{"compound": "LaScAg2Cd2As4", "space_group": "P3m1", "method": "PET-OMAD-S (machine-learned potential)", "elastic constant C44 [GPa]": 15.22, "Poisson's ratio (Hill average)": 0.359, "longitudinal speed of sound in a polycrystal [km/s]": 3.849, "transverse speed of sound in a polycrystal [km/s]": 1.803, "elastic Debye temperature [K]": 216.1}
{"compound": "Y2SnC", "space_group": "P6_3/mmc", "method": "SevenNet-l3i5 (machine-learned potential)", "elastic constant C44 [GPa]": 44.03, "Poisson's ratio (Hill average)": 0.282, "longitudinal speed of sound in a polycrystal [km/s]": 4.969, "transverse speed of sound in a polycrystal [km/s]": 2.739, "elastic Debye temperature [K]": 323.2}
{"compound": "ScSH", "space_group": "P-6m2", "method": "PET-OMAD-S (machine-learned potential)", "elastic constant C44 [GPa]": 87.83, "Poisson's ratio (Hill average)": 0.150, "longitudinal speed of sound in a polycrystal [km/s]": 7.695, "transverse speed of sound in a polycrystal [km/s]": 4.938, "elastic Debye temperature [K]": 705.0}
{"compound": "Ta2Cu2C", "space_group": "R-3m", "method": "SevenNet-l3i5 (machine-learned potential)", "elastic constant C44 [GPa]": 56.14, "Poisson's ratio (Hill average)": 0.366, "longitudinal speed of sound in a polycrystal [km/s]": 4.650, "transverse speed of sound in a polycrystal [km/s]": 2.138, "elastic Debye temperature [K]": 298.0}